compound & case & method & remark & number of back bonds broken in the simulation cell \\
\hline
initially bare 4H-SiC(11$\bar{2}$0) after adsorption of 7.5 HBr per nm² & 1.07 nm² slab cell & r2SCAN+rVV10 & - & 0 \\
HBr-covered Cu$_{2}$O(111) (9.7 HBr/nm², initially bare) & 1.24 nm² slab cell & r2SCAN+rVV10 & a rebuilt layer, which a real surface needn't reach & 33 \\
Ge(100)-(2×1), with one Cl on each dimer atom, after replacing 1.6 Cl per nm² by F & 1.28 nm² cell & r2SCAN+rVV10 & - & 0 \\
Cl-adsorbed Au(100) (θ = 8.9 Cl/nm², initially adsorbate-free surface) & 1.34 nm² slab cell & r2SCAN+rVV10 & a rebuilt layer, which a real surface needn't reach & 7 \\
initially bare α-quartz SiO2(0001), closed by siloxane bridges, after replacing 0.7 O per nm² by S & 1.44 nm² slab cell & r2SCAN+rVV10 & - & 0 \\
initially bare Cu(100), after adsorbing 3.9 F per nm² & 1.01 nm² cell & r2SCAN+rVV10 & - & 0 \\
initially bare β-Si$_{3}$N$_{4}$(10$\bar{1}$0) surface after substitution of 3 Br for each of 0.8 N atoms per nm² & 1.32 nm² slab cell & r2SCAN+rVV10 & a rebuilt layer, which a real surface needn't reach & 3 \\
HBr/a-Al$_{2}$O$_{3}$ (coverage 0.9 nm⁻², clean starting surface) & 1.11 nm² slab cell & r2SCAN+rVV10 & a rebuilt layer, which a real surface needn't reach; one patch of a glass that a learned potential made & 1 \\
initially bare (001)-oriented monoclinic WO$_{3}$ with 1.8 × 10¹⁴ S atoms/cm² incorporated in place of O & 1.08 nm² slab cell & r2SCAN+rVV10 & - & 0 \\
H-terminated Si(110) (one H per top Si atom) with 9.6 H per nm² replaced by I & 1.25 nm² slab cell & r2SCAN+rVV10 & a rebuilt layer, which a real surface needn't reach & 3 \\